Simulation summary

Al₅Sc₃O₁₂ [Ia3̄d] by DD-RSH-CAM -> offset of the lowest direct gap above the band gap calculated with DD-RSH-CAM 0.04 eV
trirutile-type Ta₂MgO₆ by DD-RSH-CAM with spin-orbit coupling -> offset of the lowest direct gap above the band gap calculated with DD-RSH-CAM 0.04 eV
As₂Se₃ [C2/m] by DD-RSH-CAM with spin-orbit coupling -> offset of the lowest direct gap above the band gap calculated with DD-RSH-CAM 0.05 eV
In₄Se₃S [P6₃/mmc] by DD-RSH-CAM with spin-orbit coupling -> offset of the lowest direct gap above the band gap calculated with DD-RSH-CAM 0.00 eV
Ga₅CuSe₈ [C2] by DD-RSH-CAM with spin-orbit coupling -> offset of the lowest direct gap above the band gap calculated with DD-RSH-CAM 0.00 eV
NaTa3O8 [Ibam] by DD-RSH-CAM with spin-orbit coupling -> offset of the lowest direct gap above the band gap calculated with DD-RSH-CAM 0.18 eV
zinc-blende GaSb [F-43m] by DD-RSH-CAM with spin-orbit coupling -> offset of the lowest direct gap above the band gap calculated with DD-RSH-CAM 0.00 eV
ilmenite-type CuVO3 [R-3] by DD-RSH-CAM with spin-orbit coupling -> offset of the lowest direct gap above the band gap calculated with DD-RSH-CAM 0.02 eV
Al₄CdAs₄S [R3m] by DD-RSH-CAM with spin-orbit coupling -> offset of the lowest direct gap above the band gap calculated with DD-RSH-CAM 0.22 eV
V₃NaO₈ [P2₁/m] by DD-RSH-CAM -> offset of the lowest direct gap above the band gap calculated with DD-RSH-CAM 0.20 eV
K₂S₂O₆ [P321] by DD-RSH-CAM -> offset of the lowest direct gap above the band gap calculated with DD-RSH-CAM 0.03 eV
langasite-type HfGa₅La₃O₁₄ by DD-RSH-CAM with spin-orbit coupling -> offset of the lowest direct gap above the band gap calculated with DD-RSH-CAM 0.06 eV